compound	system	method	mean nearest-neighbour distance [Å]	minimum first-shell distance around N [Å]	maximum distance from N to its first-shell neighbors [Å]
rocksalt zirconium nitride	[001], [110] shear strain component = +2.25%	r2SCAN meta-GGA	2.293	2.293	2.293